PW91 run on LuPdZnAl (F-43m, cubic) finished: ΔEf = -0.65 eV atom⁻¹